{"compound": "intermediate in the aqueous cleavage of the Ge-O bond of GeH(GeH3)2-OH (a cluster model of germanium) by water", "system": "3 further explicit waters, in pure water, associative path; at this point: adduct", "method": "ωB97M-V/SMD//B3LYP-D4", "Wiberg bond index of the Ge–O bond to the leaving group": 0.32, "q_IAO(central Ge) [e]": 0.51, "leaving-oxygen IAO charge [e]": -0.72}
{"compound": "GaInAs₂", "system": "PKA on the As sublattice, CuAu-ordered zinc-blende lattice, recoiling atom coordinated by 2 Ga and 2 In, 144-atom supercell at 0 K, launched along [0.53 -1 -0.79] (57° from the nearest bonded neighbour), 1.5 Å impact parameter on the In atom 4.7 Å ahead, one trajectory, recoil energy 11.9 eV", "method": "r2SCAN molecular dynamics", "PE at 675.87 fs, referenced to the perfect lattice [eV]": 8.00}